Calculated properties

* Be2GeSiAs2P2 (space group P1): r2SCAN B_0 88 GPa
* cubic CmCd3O4 (space group Pm-3m, cubic): PBEsol B_0 137 GPa
* monoclinic Ru-Al-Ga compound Ru2Al3Ga (space group C2, monoclinic): PET-OMat-S+D3(BJ) (machine-learned potential) B_0 177 GPa
* cubic Ag3AuSn4Sb4 (silver gold tin antimonide) (space group P-43m, cubic): AM05 B_0 66 GPa
* orthorhombic Hg3SSe2 (space group Cmc2_1, orthorhombic): PET-OMat-S+D3(BJ) (machine-learned potential) B_0 49 GPa
* Au9CuAg2 (space group Cmmm): EAM (force field) B_0 155 GPa
* orthorhombic SrLi2PH (space group Cmcm, orthorhombic): WC B_0 43 GPa
* hexagonal Pd-Au-Ga compound Pd3Au3Ga2 (space group P-62m, hexagonal): PBEsol B_0 170 GPa